DFT results

* monoclinic Y4SiTeSe2 [P2/m, No. 10]: r²SCAN+rVV10 Y 4d electron count per atom (filled states) 2.1, Si 3p electron count per atom (filled states) 3.3, occupied Si 3p band centre relative to EF -2.04 eV, Te 5s electron count per atom (filled states) 1.6, occupied Te 5s band centre relative to EF -12.74 eV, Te 5p electron count per atom (filled states) 4.5
* tetragonal Pt3AuZn2 [P4/mmm, No. 123]: DFT-r2SCAN Pt 5d electron count per atom (filled states) 9.3, occupied Pt 5d band centre relative to EF -3.01 eV, Au 5d electron count per atom (filled states) 9.7, occupied Au 5d band centre relative to EF -4.14 eV, Zn 3d electron count per atom (filled states) 10, occupied Zn 3d band centre relative to EF -7.25 eV
* Sc4Si2N [I4/mmm]: DFT-r2SCAN Sc 3d electron count per atom (filled states) 1.7, occupied Sc 3d band centre relative to EF -2.67 eV, Si 3p electron count per atom (filled states) 3.5, occupied Si 3p band centre relative to EF -2.42 eV, N 2p electron count per atom (filled states) 4.2, occupied N 2p band centre relative to EF -4.64 eV
* Tb4Zn5Ge6 [Cmc21]: DFT-r2SCAN Ge 4p electron count per atom (filled states) 3.4, occupied Ge 4p band centre relative to EF -2.95 eV
* tetragonal Sc5Sn3 [I4/mcm, No. 140]: DFT-r2SCAN Sc 3d electron count per atom (filled states) 1.9, occupied Sc 3d band centre relative to EF -1.53 eV, Sn 5s electron count per atom (filled states) 1.4, occupied Sn 5s band centre relative to EF -7.76 eV, Sn 5p electron count per atom (filled states) 3.4, occupied Sn 5p band centre relative to EF -2.49 eV
* rhombohedral Co4GaGe3 [R3, No. 146]: DFT-r2SCAN Ge 4s electron count per atom (filled states) 1.4, occupied Ge 4s band centre relative to EF -9.61 eV, Ge 4p electron count per atom (filled states) 2.9, occupied Ge 4p band centre relative to EF -4.92 eV
* tetragonal CaNiGa5 [P4/mmm, No. 123]: DFT-r2SCAN Ni 3d electron count per atom (filled states) 8.8, occupied Ni 3d band centre relative to EF -2.48 eV, Ga 4s electron count per atom (filled states) 1.2, occupied Ga 4s band centre relative to EF -6.27 eV, Ga 4p electron count per atom (filled states) 2.1, occupied Ga 4p band centre relative to EF -3.49 eV
* monoclinic Sc4Au2In5 [P2/m, No. 10]: DFT-r2SCAN Sc 3d electron count per atom (filled states) 1.9, occupied Sc 3d band centre relative to EF -1.97 eV, Au 5d electron count per atom (filled states) 9.5, occupied Au 5d band centre relative to EF -5.52 eV, In 5s electron count per atom (filled states) 1.2, occupied In 5s band centre relative to EF -5.68 eV
* CaPd4P2 [Cmmm]: DFT-r2SCAN Pd 4d electron count per atom (filled states) 9.3, occupied Pd 4d band centre relative to EF -3.19 eV, P 3p electron count per atom (filled states) 3.7, occupied P 3p band centre relative to EF -4.81 eV
* monoclinic Ca2Ce3PuN6 [C2/m, No. 12]: DFT-r2SCAN Pu 5f electron count per atom (filled states) 5.1, occupied Pu 5f band centre relative to EF -1.25 eV, N 2p electron count per atom (filled states) 4.1, occupied N 2p band centre relative to EF -2.73 eV
* C2H6N2O [P21/c]: r²SCAN+rVV10 C 2p electron count per atom (filled states) 2.4, centroid of the occupied C 2p PDOS (E_VBM = 0) -5.22 eV, H 1s electron count per atom (filled states) 0.6, centroid of the occupied H 1s PDOS (E_VBM = 0) -5.80 eV, O 2p electron count per atom (filled states) 4.8, centroid of the occupied O 2p PDOS (E_VBM = 0) -2.65 eV
* tetragonal MoFe2Pt [I-4m2, No. 119]: DFT-r2SCAN Mo 4d electron count per atom (filled states) 5.3, occupied Mo 4d band centre relative to EF -3.12 eV, Fe 3d electron count per atom (filled states) 6.7, occupied Fe 3d band centre relative to EF -2.79 eV, Pt 5d electron count per atom (filled states) 8.9, occupied Pt 5d band centre relative to EF -4.53 eV
* cubic Rb2NpZrO6 [Fm-3m, No. 225]: r²SCAN+U Zr 4d electron count per atom (filled states) 1.7, centroid of the occupied Zr 4d PDOS (E_VBM = 0) -2.63 eV, O 2p electron count per atom (filled states) 4.8, centroid of the occupied O 2p PDOS (E_VBM = 0) -1.68 eV
* Zr2VN2 [C2/m]: DFT-r2SCAN Zr 4d electron count per atom (filled states) 2.6, occupied Zr 4d band centre relative to EF -3.16 eV, V 3d electron count per atom (filled states) 3.7, occupied V 3d band centre relative to EF -2.10 eV, N 2p electron count per atom (filled states) 4.1, occupied N 2p band centre relative to EF -5.35 eV
* monoclinic Cs2MnU2Te6 [C2/m, No. 12]: r²SCAN+rVV10 Cs 5p electron count per atom (filled states) 6.0, occupied Cs 5p band centre relative to EF -9.30 eV, Mn 3d electron count per atom (filled states) 5.4, occupied Mn 3d band centre relative to EF -3.56 eV, U 6d electron count per atom (filled states) 2.4, U 5f electron count per atom (filled states) 2.9
* triclinic SrIn7Sn4 [P-1, No. 2]: DFT-r2SCAN In 5s electron count per atom (filled states) 1.3, occupied In 5s band centre relative to EF -4.99 eV, In 5p electron count per atom (filled states) 1.8, occupied In 5p band centre relative to EF -3.41 eV, Sn 5s electron count per atom (filled states) 1.5, occupied Sn 5s band centre relative to EF -6.91 eV
* orthorhombic CaY2S4 [Cmcm, No. 63]: DFT-r2SCAN Y 4d electron count per atom (filled states) 1.7, S 3p electron count per atom (filled states) 4.9, centroid of the occupied S 3p PDOS (E_VBM = 0) -1.84 eV
* tetragonal NiPt8 [I4/mmm, No. 139]: DFT-r2SCAN Ni 3d electron count per atom (filled states) 8.6, occupied Ni 3d band centre relative to EF -2.33 eV, Pt 5d electron count per atom (filled states) 8.9, occupied Pt 5d band centre relative to EF -3.34 eV
* tetragonal Hf2VFe5B2 [P4/mbm, No. 127]: DFT-r2SCAN B 2p electron count per atom (filled states) 2.7, occupied B 2p band centre relative to EF -3.88 eV
* tetragonal Ti2NiPt2CuAl2 [P-4m2, No. 115]: DFT-r2SCAN Cu 3d electron count per atom (filled states) 9.7, occupied Cu 3d band centre relative to EF -3.45 eV, Al 3p electron count per atom (filled states) 2.6, occupied Al 3p band centre relative to EF -3.93 eV
* cubic Ba4MnSn3O12 [Im-3m, No. 229]: r²SCAN+U Sn 5p electron count per atom (filled states) 0.9, centroid of the occupied Sn 5p PDOS (E_VBM = 0) -4.29 eV, O 2p electron count per atom (filled states) 5.2, centroid of the occupied O 2p PDOS (E_VBM = 0) -1.95 eV
* hexagonal MgCu2Al [P63/mmc, No. 194]: DFT-r2SCAN Cu 3d electron count per atom (filled states) 9.8, occupied Cu 3d band centre relative to EF -3.50 eV, Al 3p electron count per atom (filled states) 2.9, occupied Al 3p band centre relative to EF -3.20 eV
* monoclinic Cu7AlSe8 [C2, No. 5]: DFT-r2SCAN Cu 3d electron count per atom (filled states) 9.6, occupied Cu 3d band centre relative to EF -2.49 eV, Al 3p electron count per atom (filled states) 1.7, Se 4p electron count per atom (filled states) 4.7, occupied Se 4p band centre relative to EF -3.24 eV
* tetragonal BaPd2S3 [P41212, No. 92]: DFT-r2SCAN Ba 5p electron count per atom (filled states) 6.0, centroid of the occupied Ba 5p PDOS (E_VBM = 0) -12.92 eV, Pd 4d electron count per atom (filled states) 8.9, centroid of the occupied Pd 4d PDOS (E_VBM = 0) -2.69 eV, S 3p electron count per atom (filled states) 4.8, centroid of the occupied S 3p PDOS (E_VBM = 0) -2.85 eV